Mg3SeS2 (Cc) by DFT (r2SCAN) => powder d 1.65 pm/V, largest d with pump and harmonic polarised alike 2.31 pm/V, Miller ratio 0.065 pm/V
SrO2 (strontium dioxide) (C2/c), holes by HSE06 + SOC => highest power factor over relaxation time (300 K) 29 ×10¹⁰ W/(m K² s), highest power factor over relaxation time (600 K) 41 ×10¹⁰ W/(m K² s), highest power factor over relaxation time (900 K) 41 ×10¹⁰ W/(m K² s)
SrBi2Al2O7 (R32) by hybrid DFT (HSE06) => electronic permittivity 3.30, refractive index 1.82, birefringence 0.138, reflectance below the gap 0.084, electronic polarisability 20.6 Å³ per formula unit
SrVTeO6 (P-31c) by r²SCAN and HSE06 => strongest infrared line 336 cm-1, strongest infrared line's intensity 2614 km/mol, total infrared intensity 6811 km/mol, highest polar longitudinal frequency 729 cm-1